Calculated properties

We ran r2SCAN+rVV10 on the (100) surface plane of Mg2AgAlS4 in I-42m, no. 121 (slab thickness = 8.5 Å) and found that its theoretical minimum direct energy gap is 2.071 eV.